Calculated properties

crystal & system & method & remark & result \\
\hline
dried amorphous SiO2, with strained, exposed Si and 1.4 free OH per nm² & O atom (bonded to C, and to Si of the surface) of intact adsorbed EtCOOH, coverage 0.69 per nm² & r2SCAN ΔSCF on r2SCAN+rVV10 geometries & its lab check passed, but had no case like this; one small patch, and a learned potential made the glass; the surface is metastable, as it has a lower form; at best metastable, as a reacted form is lower & O 1s binding energy (referenced to the vacuum level of the adsorbate-free surface, calibrated to one measured line) 539.73 eV; O 1s binding energy shift relative to the substrate peak 1.56 eV; O 1s initial-state shift vs. the substrate line 1.53 eV; final-state (screening) contribution to the O 1s binding energy shift from the substrate line 0.03 eV \\
clean (0001) face of Al2O3 in the alpha phase & surface O atom (bonded to H and 3 Al; 0.1 Å below the adsorbate-free surface's top heavy atom) beside reacted H2Se (split into HSe (on Al) and H (on O)), coverage = 0.73/nm2 & HSE06 ΔSCF on r2SCAN+rVV10 geometries & its lab check passed, but had no case like this; other products may be lower & O 1s binding energy (referenced to the vacuum level of the adsorbate-free surface, calibrated to one measured line) 537.72 eV; O 1s binding energy shift relative to the substrate peak 2.48 eV \\
bare monoclinic HfO2(001) & surface O atom (bonded to Hf, and to C of the adsorbate; 0.4 Å above the adsorbate-free surface's top heavy atom) beside reacted acetic acid (split into C2H3O (on Hf and O) and OH (on Hf)), coverage 0.95 per nm² & r2SCAN ΔSCF on r2SCAN+rVV10 geometries & its lab check passed, but had no case like this; the surface is metastable, as it has a lower form; other products may be lower & O 1s binding energy (referenced to the vacuum level of the adsorbate-free surface, calibrated to one measured line) 538.23 eV; O 1s binding energy shift relative to the substrate peak 2.18 eV; O 1s initial-state shift vs. the substrate line 1.22 eV; final-state (screening) contribution to the O 1s binding energy shift from the substrate line 0.96 eV \\
bare amorphous InGaZnO4 & O atom (bonded to H and C; donating an H bond to O) of intact adsorbed HCOOH, coverage 0.86 per nm² & PBEsol ΔSCF on r2SCAN+rVV10 geometries & its lab check passed, but had no case like this; one small patch, and a learned potential made the glass; at best metastable, as a reacted form is lower & O 1s binding energy (referenced to the vacuum level of the adsorbate-free surface, calibrated to one measured line) 539.70 eV; O 1s binding energy shift relative to the substrate peak 3.61 eV \\